Calculated properties

compound, space group, method, result
cubic WCrMnGa intermetallic, F-43m, HSE06 hybrid DFT, calculated band gap 0.00 eV
tetragonal AcCuOS, P4/nmm, r2SCAN with spin–orbit coupling, r2SCAN gap with the coupling 1.96 eV